Computed values

Task: estimate the DFT-r2SCAN result for orthorhombic Ti$_{8}$VGa$_{2}$ (space group Immm).
Answer: volume 16.5 Å^3/atom

Task: estimate the r2SCAN + SOC result for tetragonal Cu$_{2}$WSe$_{4}$ (space group I$\bar{4}$2m).
Answer: SOC-induced valence-band spin splitting 0.00 meV, k-linear spin-splitting coefficient of the valence band 0.09 eV Å, conduction-electron spin splitting 39 meV and spin-splitting strength α in the conduction band 0.47 eV Å

Task: estimate the r2SCAN+rVV10 result for triclinic CuTiPS$_{5}$ (space group P$\bar{1}$).
Answer: first-order pressure coefficient of the electronic gap -18.2 meV/GPa, calculated derivative of the band gap with respect to ln V 0.40 eV, calculated rate of change of the minimum vertical gap with the natural logarithm of volume 0.04 eV and bulk modulus 21.9 GPa

Q: What does r2SCAN+rVV10 give for triclinic C$_{8}$H$_{14}$N$_{4}$O$_{6}$P$_{2}$ (space group P$\bar{1}$)?
A: The electron effective mass m$_{n}$* (density of states) is 3.8 m_0, the 300 K effective density of conduction-band states N$_{C}$ is 1.8e+20 cm^-3, the splitting between the lowest and second-lowest conduction bands is 0.13 eV, the effective mass of a hole (m*$_{h}$) is 8.6 m_0, the hole DOS mass m$_{dh}$ is 7.4 m_0 and the effective DOS N$_{v}$ (T = 300 K) is 5e+20 cm^-3.

Task: estimate the r2SCAN+U shifted to the HSE06 gap result for Na2SrUF8 (space group I-4m2).
Answer: absorption threshold for vertical transitions at α = 1 μm⁻¹ 6.66 eV, calculated absorption onset relative to the band gap 3.23 eV, absorption threshold for vertical transitions at α = 10 μm⁻¹ 6.77 eV, direct absorption coefficient at 589 nm 0.00 per μm and ideal PCE at 0.5 μm absorber thickness (direct transitions only) 0.1 %

Task: estimate the DFT-r2SCAN result for CsGa(SeO4)2 (space group C2/m).
Answer: energy spacing of the two uppermost valence bands 0.12 eV

Task: estimate the DFT-r2SCAN result for Ca2Sc4Bi3O2 (space group I4/mmm).
Answer: magnitude of e²qQ/h at the Sc site 20.0 MHz, highest Sc NQR frequency 3.83 MHz, electric field gradient V$_{zz}$ at O -0.64 ×10²¹ V/m², quadrupole asymmetry parameter for oxygen 0.00, magnitude of e²qQ/h at the O site 0.398 MHz and highest O NQR frequency 0.119 MHz

Q: What does DFT-r2SCAN give for Li2MnNpO6 (space group R3)?
A: The distance between the nearest manganese and oxygen atoms is 1.89 Å, the distance between the nearest lithium and oxygen atoms is 1.98 Å and the distance between the nearest neptunium and oxygen atoms is 2.05 Å.

Q: What does DFT-r2SCAN give for Ti2CoNiPt2Zn2 (space group P-4m2)?
A: The electric field gradient V$_{zz}$ at Ti is -0.37 ×10²¹ V/m², the quadrupole asymmetry parameter for titanium is 0.87, the magnitude of e²qQ/h at the Ti site is 2.22 MHz, the highest Ti NQR frequency is 0.436 MHz, the electric field gradient V$_{zz}$ at Co is -0.02 ×10²¹ V/m² and the electric field gradient V$_{zz}$ at Zn is -0.13 ×10²¹ V/m².

Q: What does r2SCAN+rVV10 give for Rb3Ca2Br3Cl4 (space group Immm)?
A: The Rb 4p orbital occupancy per atom is 6.0, the centroid of the occupied Rb 4p PDOS (E$_{VBM}$ = 0) is -9.12 eV, the Br 4p orbital occupancy per atom is 5.8, the centroid of the occupied Br 4p PDOS (E$_{VBM}$ = 0) is -1.08 eV, the Cl 3p orbital occupancy per atom is 5.8 and the centroid of the occupied Cl 3p PDOS (E$_{VBM}$ = 0) is -1.20 eV.

Q: What does DFT-r2SCAN give for cubic La$_{12}$Ni$_{6}$Ge (space group Im$\bar{3}$)?
A: The real part of the dielectric function at 633 nm is -4.3 and the imaginary part of the dielectric function at 633 nm is 17.

Task: estimate the r2SCAN+U result for CsMnGa2(PO4)3·2H2O (space group C2/c).
Answer: magnetic moment on the manganese atom 4.19 μB